Computed values

LiBa2Ag3Bi4 [P4mm] | r2SCAN | modulus of elasticity in shear 16 GPa | modulus of elasticity in tension 44 GPa
Ba3Mn2O8 [R-3m] | r2SCAN | modulus of elasticity in shear 35 GPa | modulus of elasticity in tension 91 GPa
Ta5V [Cmmm] | PBEsol | modulus of elasticity in shear 60 GPa | modulus of elasticity in tension 165 GPa
cubic Ta8CN7 [Fm-3m, No. 225] | r2SCAN | modulus of elasticity in shear 137 GPa | modulus of elasticity in tension 364 GPa
monoclinic MgB2O4 [C2/c, No. 15] | r2SCAN | modulus of elasticity in shear 102 GPa | modulus of elasticity in tension 253 GPa
orthorhombic MnCd3Te4 [Pmm2, No. 25] | r2SCAN | modulus of elasticity in shear 14 GPa | modulus of elasticity in tension 37 GPa
tetragonal GaNaTe2 [I4/mcm, No. 140] | r²SCAN+rVV10 | modulus of elasticity in shear 11 GPa | modulus of elasticity in tension 28 GPa
antiperovskite InSc3C | r2SCAN | modulus of elasticity in shear 89 GPa | modulus of elasticity in tension 209 GPa
monoclinic ZnSeO3·H2O [P2_1/c, No. 14] | r2SCAN | modulus of elasticity in shear 17 GPa | modulus of elasticity in tension 41 GPa
TiCrMn [Amm2] | r2SCAN | modulus of elasticity in shear 75 GPa | modulus of elasticity in tension 182 GPa
orthorhombic AlFe2Er [Pmma, No. 51] | r2SCAN | modulus of elasticity in shear 57 GPa | modulus of elasticity in tension 142 GPa
Ca5Hg3 [I4/mcm] | r2SCAN | modulus of elasticity in shear 9 GPa | modulus of elasticity in tension 25 GPa
hexagonal V3Sr5O12Cl [P6_3/m, No. 176] | r2SCAN | modulus of elasticity in shear 32 GPa | modulus of elasticity in tension 83 GPa
Mn7ZnN2 [P4/mmm] | r2SCAN | modulus of elasticity in shear 94 GPa | modulus of elasticity in tension 229 GPa
orthorhombic Pd4Mn [Cmmm, No. 65] | r2SCAN | modulus of elasticity in shear 61 GPa | modulus of elasticity in tension 163 GPa
monoclinic MnNiO2F2 [P2/c, No. 13] | r²SCAN+U | modulus of elasticity in shear 77 GPa | modulus of elasticity in tension 197 GPa